Simulation summary

Mg4Mo2O9 (No. 15)
functional: HSE06
remark: the magnetic order is undecided
magnetic moment: 0.13 μ_B/atom